- CdCu₂GeSTe₃ in Cm, (010) face, t_film = 4.2 Å: DFT-r2SCAN specific surface energy 0.38 J/m^2
- Ta2W in Cmcm, (001) surface, 9.2 Å film: mBEEF (remark: doubtful: it includes the strain energy of another functional's geometry) specific surface energy 2.73 J/m^2
- Br₃ClI₄Zr₄ in P1: rVV10 formation energy from the elements -1.39 eV/atom
- half-Heusler BiPtYb, Pd dopant on a Pt site (Pd_Pt), 1 of 16 replaced: DFT-PBEsol ΔE_sub 0.18 eV
- AgCu₃Pd₆Sb₂ in Cm: DFT-HSE06 mean atomic volume 15.4 A^3/atom
- CsCl-type InLa, neutral vacant La site (Va_La), 32-atom supercell, In-rich conditions: r2SCAN+rVV10 (remark: doubtful) formation energy 0.96 eV
- MnFe2Ga in Fm-3m, (110) surface, 4.0 Å film: DFT-PBEsol (remark: not the ground state) specific surface energy 2.47 J/m^2
- Au₃MgPd₃ in P6₃/m, (101̄1) face, t_film = 7.6 Å: vdW-DF3-opt2 (remark: doubtful: it includes the strain energy of another functional's geometry) specific surface energy 1.60 J/m^2
- BaFeIO₆ in P312, (112̄0) face, t_film = 7.9 Å: r2SCAN+rVV10 (remark: not the ground state) E_vac − E_CBM 5.60 eV
- NaBaZrNbO6 in F-43m, neutral O interstitial, 30-atom cell: DFT-r2SCAN greatest distance moved by any host atom 0.688 Å
- AuIn₂Pd in Fm3̄m, (110) face, t_film = 4.7 Å: DFT-r2SCAN avg. NN distance r_NN 2.881 Å, height difference between the highest and lowest nuclei in the film 2.505 Å, closest atom–atom distance 2.870 Å
- Ba₂IrO₄ in I4/mmm, K dopant on a Ba site (K_Ba), 1 of 10 replaced: DFT-r2SCAN unit cell dimension a 3.988 Å, unit cell dimension c 13.39 Å, mean distance between the dopant and its 9 nearest neighbours 2.850 Å, volumetric strain based on volume per atom -0.793 %